Q: What does PBEsol give for Co [Fm-3m]?
A: The lattice constant a is 3.460 Å, the density is 9.447 g/cm³ and the mean distance to the nearest neighbour is 2.447 Å.
Experiment gives it a = 3.55 Å (β, fcc) and a density of 8.7 g/cm³ (α, fcc, high-temperature phase).

Task: estimate the PBEsol result for CuAu-ordered GaInP2 [P-4m2] (+2.4% biaxial strain in the (001) plane).
Answer: lattice constant a 4.084 Å, lattice constant c 5.551 Å, density 4.421 g/cm³, mean distance to the nearest neighbour 2.438 Å, shortest distance from P to its first shell of neighbours 2.405 Å and longest distance from P to its first shell of neighbours 2.537 Å